DFT results

| Formula | Space group | System | Functional | Remark | Result |
|---|---|---|---|---|---|
| vanadium aluminium carbide (V₂AlC) | #194 | Hᵢ center, at 1 bar H₂, assuming no compound formation | RPBE on rescaled r2SCAN geometries | not checked against measurements | log₁₀ ceq (dissolved H atoms per host atom, T = 100 °C) -9.5; log₁₀ ceq (dissolved H atoms per host atom, T = 400 °C) -6.9; log₁₀ ceq (dissolved H atoms per host atom, T = 800 °C) -5.6 |
| Bi_6 supported on Si(100)(2×1)-H, two H per dimer (one on each dimer atom) | - | most stable structure located, not reacted with the substrate | PBEsol | the same calculation in r2SCAN+rVV10 missed its lab check; rests on an intact structure that is metastable against reacting with the surface; a cluster changed between flat and heaped in this method; the flat form isn't level | island binding energy per atom with respect to well-separated adatoms (> 0 if bound) 2.03 eV; energy to remove one atom from the cluster as an isolated adatom 2.72 eV; binding energy relative to separate adsorbed clusters of 3 and 3 atoms (positive if bound) 2.89 eV |
| a-In–Ga–Zn–O with cation ratio In:Ga:Zn = 1:3:2 | - | Zn atom (bonded to 4 O; 3.88 Å from the defect) at an O vacancy holding two H (charge +2; as one H on metal and a hydroxyl; the missing O was bonded to 1 Ga and 3 Zn; nearest metals Ga at 1.7 Å, Zn at 2.1 Å, Zn at 2.2 Å, Zn at 2.7 Å and Ga at 3.0 Å) | HSE06 on r2SCAN geometries | such values missed their lab check; a learned potential made the glass; includes a lasting rearrangement of the glass | ⁶⁷Zn quadrupole coupling C_Q (eQV_zz/h) -28.3 MHz |
| amorphous InGaZnO4 | - | O atom (neighbours In at 2.08 Å (which has 5 O), In at 2.12 Å (4 O), In at 2.38 Å (4 O); H at 2.25 Å; 2.16 Å from the defect) at an O vacancy holding one H (charge -1; as H on metal; the missing O was bonded to 3 In and 1 Ga; nearest metals In at 1.6 Å, In at 1.8 Å, In at 2.2 Å, Zn at 3.5 Å and Ga at 3.6 Å) | r2SCAN | such values missed their lab check; a learned potential made the glass; metals trap two of the electrons, and in HSE06 such forms are almost never as stable as charge +1 | C_Q (e²qQ/h) of ¹⁷O 5.01 MHz; EFG asymmetry parameter η 0.31 |
| a-In–Ga–Zn–O with cation ratio In:Ga:Zn = 2:1:3 | - | O atom (bonded to 2 In and 1 Ga at 1.82 to 2.15 Å), defect-free quenched configuration #1 | r2SCAN | such values missed their lab check; a learned potential made the glass | C_Q (e²qQ/h) of ¹⁷O 5.55 MHz; EFG asymmetry parameter η 0.47 |
| the reaction NbH* → Nb* + H* on Si-terminated NbSi2(10-12) | - | - | r2SCAN+rVV10//rev-vdW-DF2 | the same calculation in rev-vdW-DF2 missed its lab check; the surface itself rearranges | activation energy from the adsorbed reactant 0.40 eV |
| the aqueous cleavage of the Ge-H bond of GeH(SiH3)(OH)-H (a cluster model of SiGe) by water | - | 3 further explicit waters, in pure water, direct path with no adduct | ωB97M-V/C-PCM//B3LYP-D4 | this method missed its lab check; the change with temperature is unreliable; ωB97M-V's barriers for Ge and SiGe are far above those from measured etch rates | log₁₀(k_TST/s⁻¹) per bond (pure H₂O, 80 °C) -13.7; log₁₀(k_TST/s⁻¹) per bond (pure H₂O, 160 °C) -10.3 |
| gas-phase dissociation n-C3F7OCH3⁺ (in loosely held pieces) → CH3OCFCF2CF3⁺ + F | - | parent molecule: heptafluoropropyl methyl ether | ωB97M-V//ωB97X-D3(BJ) | not checked against measurements | dissociation energy D_0 1.58 eV |
| LiAg2Ge | Fm-3m | - | r2SCAN + SOC + Boltzmann transport | the same calculation in r2SCAN missed its lab check; the phonons aren't converged | phonon-limited electrical resistivity at 295 K 13.6 μΩ-cm; phonon-limited electrical resistivity at 373 K 17.4 μΩ-cm; phonon-limited electrical resistivity at 673 K 31.7 μΩ-cm |
| barium- and fluorine-doped TiO₂ anatase (1 Ba in place of titanium and 2 F in place of oxygen in 16 formula units) | - | most stable configuration found, cell and ions fully relaxed, P4̄m2 symmetry, ideal anatase axes (a ≤ b) | PBEsol | the same calculation in PBEsol on the r2SCAN+rVV10 structure missed its lab check | a-axis high-frequency permittivity ε∞ 6.19; high-frequency dielectric constant along b 6.19; optical permittivity ε∞ along c 5.86 |
| adsorbate-free CoSi₂(111) cut to expose an intact Si-Co-Si sandwich layer | - | N atom (in C2H6N; bonded to 2 C, and to Si of the surface) of reacted Sn(NMe2)4 (split into C6H18N3Sn (on Co and Si) and C2H6N (on Si)), surface concentration Γ = 0.91 nm⁻² | r2SCAN ΔSCF on r2SCAN+rVV10 geometries | its lab check passed, but had no case like this; other products may be lower | EB(N 1s) (EF = 0, calibrated to one experimental line) 397.94 eV |
| free sheet of graphene | - | one impact of a neutral 25 eV Ar atom, incident along the normal, on a line that passes 1.10 Å from C at the top and 1.11 Å from C at the top, slab at 0 K | r2SCAN molecular dynamics | one trajectory, not a mean | kinetic energy of the retained atoms at the end of the 158 fs run 11.12 eV; rise in the system's potential energy when the run ends at 158 fs 10.21 eV; final energy loss to the surrounding solid through damping after 158 fs 2.00 eV |
| gas-phase reaction Te(NMe2)2 + H2O → Te(NMe2)(OH) + HNMe2 | - | - | PBE0-D3(BJ) | not checked against measurements | 298 K reaction enthalpy 8.7 kJ mol⁻¹; ΔrS(298 K, 1 bar) 35 J/(mol K) |
| Si0.5Ge0.5(100)-(2×1), with one Cl on each dimer atom | - | surface Ge atom (bonded to Cl, 2 Ge and Si; 2.0 Å below the surface's top heavy atom) | r2SCAN ΔSCF on r2SCAN+rVV10 geometries | one random arrangement of the alloy; a 3p hole stands in for the 3d one | Ge 3d5/2 binding energy (referenced to the vacuum level, calibrated to one measured line) 35.53 eV; binding energy offset of the germanium 3d5/2 photoemission peak from the substrate's own peak 0.54 eV; ΔBE_initial(Ge 3d5/2) vs. substrate peak 0.37 eV; final-state (screening) contribution to the Ge 3d5/2 binding energy shift from the substrate line 0.17 eV |
| a 4-layer stack of MoSe2 in AbA BaB AcA CaC stacking | - | sites lettered from the bottom, anions in capitals | rev-vdW-DF2 with spin-orbit coupling | not checked against measurements | layer-resolved CBM weight (layer 1, numbered bottom to top) 20 %; layer-resolved CBM weight (layer 2, numbered bottom to top) 44 %; layer-resolved CBM weight (layer 3, numbered bottom to top) 27 %; layer-resolved CBM weight (layer 4, numbered bottom to top) 9 % |
| wurtzite Al₀.₆₇Sc₀.₃₃N doped with 4.17% In on the cation sites | - | zero stress, single Al₃₀Sc₁₆In₂N₄₈ SQS, monodomain state | r2SCAN+rVV10 | not checked against measurements | 33 component of the piezoelectric stress tensor e 2.48 C/m2; 31 component of the piezoelectric stress tensor e -0.74 C/m2; 15 component of the piezoelectric stress tensor e -0.25 C/m2; piezoelectric stress constant e31,f of a clamped thin film -2.34 C/m2 |
| the gas-phase silylation TaBr5 + SiH2Cl2 → Ta(SiHCl2)Br4 + HBr | - | - | ωB97M-V//ωB97X-D3(BJ) | - | Eckart tunneling correction factor for the highest transition state at 100 °C 1.1; Eckart tunneling correction factor for the highest transition state at 200 °C 1; Eckart tunneling correction factor for the highest transition state at 300 °C 1; Eckart tunneling correction factor for the highest transition state at 400 °C 1 |
| Ru(0001), with a full layer of H in fcc hollows | - | C atom (in C4H10AlO; bonded to H, O and 2 C) of reacted AlMe2(OiPr) (split into C4H10AlO (on Ru) and CH4 (with H from the slab, with no bond to the surface)), coverage 0.99 per nm² | r2SCAN ΔSCF on r2SCAN+rVV10 geometries | its lab check passed, but had no case like this; other products may be lower | EB(C 1s) (EF = 0, calibrated to one experimental line) 285.95 eV |
| adsorbed AlHCl₂ on the Al-terminated γ-TiAl(110) surface | - | - | optB88-vdW//rev-vdW-DF2 | the same calculation in rev-vdW-DF2 missed its lab check | ΔE_ads (negative for stable adsorption) -1.93 eV; formation energy with Al(s), HCl(g) and H₂(g) as reference states -3.84 eV |
| 4H-carborundum | - | Fe_Si center, 4H polytype, charge -1, spin 5/2, on the hexagonal site of Si, about C3v symmetry, nucleus: C with 3 Si at 1.84 to 1.85 Å and 1 Fe at 2.01 Å, 2.01 Å from the atom with the most spin | DD-PBE0 on HSE06 geometries | - | isotropic ¹³C hyperfine coupling constant 3.94 MHz; axial component b of the carbon-13 hyperfine tensor (A∥ = a + 2b) 2.54 MHz; N↑ − N↓ in the atom's Voronoi cell 0.146 electrons |
| one Mo atom on free-standing pristine monolayer GaSe | - | - | RPBE on r2SCAN+rVV10 geometries | the same calculation in r2SCAN+rVV10 missed its lab check | binding energy at the most stable site, relative to the free atom (positive = bound) 2.69 eV |
| wurtzite AlN doped with 33.3% Sc on the cation sites | - | (0001) film, +3% biaxial strain, one Al₃₂Sc₁₆N₄₈ SQS, single-domain | LDA | not checked against measurements | 31 component of the piezoelectric stress tensor e -0.91 C/m2; 15 component of the piezoelectric stress tensor e -0.09 C/m2; piezoelectric stress constant e31,f of a clamped thin film -7.03 C/m2 |
| GaN(10-10), with one NH2 on each top Ga and one H on each top N | - | band of the bend of NH bonded to three Ga (12 modes per cell), 1.0 nm² cell | PBEsol | - | intensity-weighted band centre (harmonic) 995 1/cm |
| amorphous In-Ga-Zn oxide (In:Ga:Zn = 3:1:2) | - | In atom (bonded to 5 O; 2.73 Å from the defect) at an O vacancy (charge +2; the missing O was bonded to 3 In; nearest metals In at 2.1 Å, In at 2.2 Å, In at 2.6 Å, In at 2.7 Å and Zn at 3.6 Å) | r2SCAN | such values missed their lab check, which had only other elements; a learned potential made the glass | ¹¹⁵In nuclear quadrupole coupling constant (C_Q) 119 MHz; EFG asymmetry parameter η 0.86 |